{"formula": "NiIr₅", "sg": "Cmmm", "xc": "r2SCAN", "Ni 3d partial density of states at the Fermi level per eV per Ni atom": 1.00, "Ir 5d partial density of states at the Fermi level per eV per Ir atom": 0.94}
{"formula": "ScCoNiAl", "sg": "F4̄3m", "xc": "r2SCAN", "Sc 3d partial density of states at the Fermi level per eV per Sc atom": 0.43, "Co 3d partial density of states at the Fermi level per eV per Co atom": 0.27, "Ni 3d partial density of states at the Fermi level per eV per Ni atom": 0.33, "Al 3p partial density of states at the Fermi level per eV per Al atom": 0.26}
{"formula": "La₂MnN₄", "sg": "Pnma", "xc": "r2SCAN", "La 5d partial density of states at the Fermi level per eV per La atom": 0.10, "La 4f partial density of states at the Fermi level per eV per La atom": 0.042, "Mn 3d partial density of states at the Fermi level per eV per Mn atom": 0.80, "N 2p partial density of states at the Fermi level per eV per N atom": 0.20}
{"formula": "Ni₂HfSi", "sg": "P6₃/mmc", "xc": "r2SCAN", "Ni 3d partial density of states at the Fermi level per eV per Ni atom": 0.67, "Hf 5d partial density of states at the Fermi level per eV per Hf atom": 0.76, "Si 3p partial density of states at the Fermi level per eV per Si atom": 0.42}